DFT results

Y8CP3S4 [R-3m, no. 166], neutral Y vacancy (V(Y)) (next to 3 P and 3 S), simulation box of 32 atoms; r²SCAN; average outward displacement of the defect's nearest neighbors: 0.019 angstrom; largest displacement magnitude among host-lattice atoms: 0.057 angstrom
La3Ga2Ge4, (001)-oriented film, slab thickness of about 8 Å, indexed in the ordered cell, Ga atoms nearest the surface replaced with In; optB88-vdW; E_vac − E_F: 4.27 eV
ScPtPdZn [I-4m2, no. 119]; PET-OMAD-S (machine-learned potential) (remark: without LO-TO splitting); highest optical phonon frequency at Γ: 259 cm-1
SnS2 (tin(IV) sulfide) [R-3m, no. 166], Mn-for-Sn substitution (Mn(Sn)) (site 2 of 2), 1/12 substitution; r²SCAN+rVV10; total magnetic moment per cell: 3 μB; maximum site-projected spin moment: 3.240 μB
Ti3Zn2Ga [P4/mmm, no. 123]; SevenNet-l3i5 (machine-learned potential) (remark: without LO-TO splitting); highest optical phonon frequency at Γ: 264 cm-1
LaCeInGe2 [Cmmm, no. 65]; HSE (remark: doubtful); cell volume per atom: 25.9 Å^3/atom
Ti2WCuAl8 [Amm2, no. 38], Ge-for-Al substitution (Ge(Al)) (next to 6 Al, 2 Cu, 2 Ti and 2 W), 1/24 substitution; HSE (remark: doubtful: it includes the strain energy of another functional's geometry); energy of substitution: 0.50 eV
Y3SbO7 [Cmcm], Bi substituting for Sb, 1 in 4; MACE-MPA-0 (machine-learned potential); energy of substitution: 2.62 eV
Sc2GeSb2Te7 [P-3m1, no. 164], Se-for-Te substitution (Se(Te)) (next to 3 Sc), 1/21 substitution; HSE (remark: doubtful: it includes the strain energy of another functional's geometry); energy of substitution: -0.72 eV
Pd3Ni2 [C2/c], (010) surface, 13.1 Å film; r²SCAN; average nearest-neighbour interatomic distance: 2.553 angstrom; film thickness (nucleus to nucleus): 11.96 angstrom; minimum atomic pair distance r_min: 2.443 angstrom
CsCl-type YAg, neutral Y vacancy (V(Y)), 32-site supercell, μ_Ag at the Ag-rich limit; vdW-DF-cx (remark: doubtful: it includes the strain energy of another functional's geometry); defect formation enthalpy ΔH_f: 1.90 eV
ordered GaSe0.375S0.625 [P1, no. 1], neutral Ga vacancy (V(Ga)) (site 1 of 8), simulation box of 32 atoms; PBEsol+D3(BJ); maximum site-projected spin moment: 0.072 μB
MgHfPt2Sb2 [I-42d, no. 122], (110)-oriented surface, t_film = 11.1 Å; DFT-LDA; E_vac − E_F: 4.47 eV
SnGe5 [P2_1/m, no. 11], (010)-oriented surface, 8.2 Å thick hydrogen-passivated film; GGA-PBEsol; EA: 3.62 eV
CsIrS2 [P6_3/mmc, no. 194], Sb-for-S substitution (Sb(S)), 1/16 substitution; HSE (remark: doubtful: the cells may be in different spin or electronic states, so their differences needn't come from the stated change); computed largest spacing between adjacent energy levels near the Fermi level: 1.367 eV; computed ε(lowest unoccupied) − ε(highest occupied): 0.000 eV; total magnetic moment per cell: 0.500 μB; maximum site-projected spin moment: 0.121 μB
Co3Pt4Cu [P4/mmm, no. 123]; HSE (remark: doubtful: the cells may be in different spin or electronic states, so their differences needn't come from the stated change); magnetic moment per atom: 0.96 μB/atom
Cu3Zn [I4/mmm, no. 139], Ag-for-Cu substitution (Ag(Cu)) (site 2 of 2), 1/24 substitution; GGA-PBEsol; energy of substitution: 0.36 eV
Nb6IrNi [Pm-3, no. 200], Au-for-Ir substitution (Au(Ir)), 1/4 substitution; DFT-LDA (remark: doubtful: it includes the strain energy of another functional's geometry); energy of substitution: 1.37 eV
Hf2TiVO8 [Pmmm, no. 47], neutral antisite Ti on the Hf sublattice (Ti(Hf)) (site 2 of 2), simulation box of 36 atoms; vdW-DF2; computed largest spacing between adjacent energy levels near the Fermi level: 0.736 eV; computed ε(lowest unoccupied) − ε(highest occupied): 0.000 eV
LaZr8 [I4/mmm, no. 139], neutral He interstitial (He(i)), 27-site supercell, μ_Zr at the Zr-rich limit; BEEF-vdW (remark: doubtful: it includes the strain energy of another functional's geometry); defect formation enthalpy ΔH_f: 2.68 eV
ordered In0.5Ga0.5S0.375Se0.625 [P3m1, no. 156], neutral In vacancy (V(In)) (site 4 of 4), pure-element reservoirs, 48-atom supercell; DFT-LDA (remark: doubtful: it includes the strain energy of another functional's geometry); defect formation enthalpy ΔH_f: 2.95 eV
ordered Hf0.5Ti1.5BiP [P3m1, no. 156], (11-20)-oriented surface, t_film = 3.7 Å; r²SCAN+D3(BJ)+SOC; computed band gap E_g: 0.00 eV
bromargyrite (silver(I) bromide), (110)-oriented surface, t_film = 14.0 Å; DFT-LDA; computed lowest direct band-gap energy E_dir: 0.577 eV [experiment: bulk AgBr (phase not stated): smallest direct gap = 4.44 eV (4.2 K, exciton peak plus binding energy, optical absorption)]
NdP (neodymium phosphide) [Fm-3m, no. 225], (001)-oriented surface, t_film = 5.8 Å; GGA-PBEsol (remark: doubtful); E_vac − E_F: 3.59 eV
Mg2Sc3Pd4 [P-3m1, no. 164], (0001)-oriented surface, t_film = 8.7 Å; HISS; E_vac − E_F: 2.93 eV
BeAg2SnS4 [I-4, no. 82], Ge-for-Sn substitution (Ge(Sn)), 1/4 substitution; r²SCAN; energy of substitution: 0.15 eV
ordered Hf0.5Ti0.5PtS4 [P2/m, no. 10]; r²SCAN+D3(BJ); cell volume per atom: 19.8 Å^3/atom
VCr2Mn3 [P4/mmm, no. 123], neutral antisite Mn on the vanadium sublattice (Mn(V)), simulation box of 24 atoms; SCAN (remark: doubtful: the cells may be in different spin or electronic states, so their differences needn't come from the stated change); DOS within ~0.4 eV of E_F: 0.782 states/eV per atom; total magnetic moment per cell: 8.673 μB
Gd2O3 (gadolinia), (11-20)-oriented film, approximately 7 Å thick, with Sc on the outermost Gd sites; GGA-PBEsol; magnetic moment per atom: 1.40 μB/atom
Ni3AgSn2Bi [Cm], (010) surface, 6.3 Å film; r²SCAN; surface energy γ: 0.93 J m-2
ZrTi2MoGe8 [C222, no. 21]; GGA-PBEsol; cell volume per atom: 15.9 Å^3/atom
CoNiAg14 [Cmmm, no. 65]; PBEsol+DMFT; largest long-lived d-shell local moment in the paramagnetic state: 1.838 μB; maximum equal-time d-shell moment: 1.934 μB